Formula & System & Theory & Remark & Zero phonon line (electron capture at charge +4) [eV] & Relaxation energy (electron capture at charge +4) [eV] & Mean phonon energy (electron capture at charge +4) [meV] & Lower bound on the Huang Rhys factor (electron capture at charge +4) & Classical barrier to nonradiative capture (electron capture at charge +4) [eV] & Emission peak if radiative (electron capture at charge +4) [eV] \\
\hline
anatase O$_2$Ti & point defect Fe$_{\mathrm{i}}$ & hybrid DFT (HSE06) & further charges may be stable & 2.44 & 1.11 & 86 & 12.8 & 0.40 & 1.33 \\